Within HSE06 (relaxed in HSE06), F_O in low-density a-InGaZnO4 (5.53 g/cm³) (where the host O had bonds of 1.81 Å to Ga, 1.92 Å to Zn and 2.13 Å to In) (remark: a learned potential made the glass; not checked against measurements; one site in one model) is found to have a trap depth Ec − Et (-1/+1) of -0.26 eV.